Simulation summary

## LiSbSe2(010) in Cm, film 11.2 angstroms in thickness
DFT-LDA results
EA: 4.71 eV

## ThOSe(100) in P4/nmm, film 4.0 angstroms in thickness
DFT-LDA results
EA: 3.58 eV